Calculated properties

Co$_3$Ga$_2$ in P4/mmm by DFT (PBEsol) -> S-wave velocity of the polycrystalline material 2.910 km s⁻¹, Debye temperature (elastic) 432.9 K
Hf$_3$Ti$_5$Ru$_2$ in P1 by PET-MAD-S 1.6 (machine-learned potential) -> S-wave velocity of the polycrystalline material 2.576 km s⁻¹, Debye temperature (elastic) 329.1 K
BaSrScTiO$_6$ in F$\bar{4}$3m by HSE06 hybrid DFT -> S-wave velocity of the polycrystalline material 4.084 km s⁻¹, Debye temperature (elastic) 572.9 K
Ba$_3$SrLa$_4$N$_4$Se$_4$ in P1 by PET-OMat-S (machine-learned potential) -> S-wave velocity of the polycrystalline material 1.893 km s⁻¹, Debye temperature (elastic) 202.3 K
Sr$_2$ZnPAs in Cmc2$_1$ by r2SCAN meta-GGA -> S-wave velocity of the polycrystalline material 2.595 km s⁻¹, Debye temperature (elastic) 288.6 K
Pd10Pb2BiSb in I4/mmm by MACE-MPA-0 (machine-learned potential) -> S-wave velocity of the polycrystalline material 1.624 km s⁻¹, Debye temperature (elastic) 205.3 K
LaY$_2$B$_6$ in R$\bar{3}$m by PET-OMat-S (machine-learned potential) -> S-wave velocity of the polycrystalline material 4.282 km s⁻¹, Debye temperature (elastic) 601.8 K
Cs$_3$TlGa$_2$O$_6$ in C2/m by DFT (PBEsol) -> S-wave velocity of the polycrystalline material 2.156 km s⁻¹, Debye temperature (elastic) 288.5 K
Co$_2$NiAu$_6$Ga$_6$ in R3 by PET-OMat-S (machine-learned potential) -> S-wave velocity of the polycrystalline material 1.236 km s⁻¹, Debye temperature (elastic) 161.8 K
Zr$_5$Ta$_3$Rh in Imm2 by PET-OMat-S (machine-learned potential) -> S-wave velocity of the polycrystalline material 1.474 km s⁻¹, Debye temperature (elastic) 183.0 K
Be2AlGaSi2N6 in P1 by SevenNet-l3i5 (machine-learned potential) -> S-wave velocity of the polycrystalline material 5.999 km s⁻¹, Debye temperature (elastic) 939.2 K
Ca2Bi2TeSe3Br2 in Cm by PET-OMat-S+D3(BJ) (machine-learned potential) -> S-wave velocity of the polycrystalline material 1.501 km s⁻¹, Debye temperature (elastic) 159.3 K
Y$_4$InSeS$_2$ in I$\bar{4}$m2 by r2SCAN meta-GGA -> S-wave velocity of the polycrystalline material 2.969 km s⁻¹, Debye temperature (elastic) 339.3 K
AgAu$_3$Sn$_4$Sb$_4$ in P$\bar{4}$3m by DFT (PBEsol) -> S-wave velocity of the polycrystalline material 0.940 km s⁻¹, Debye temperature (elastic) 108.4 K
Ti$_2$Nb$_2$MoNi in P4mm by DFT (PBEsol) -> S-wave velocity of the polycrystalline material 2.211 km s⁻¹, Debye temperature (elastic) 299.2 K
ScIn$_3$Ga$_2$Al$_4$N$_{10}$ in C2 by PET-MAD-S 1.6 (machine-learned potential) -> S-wave velocity of the polycrystalline material 4.091 km s⁻¹, Debye temperature (elastic) 586.6 K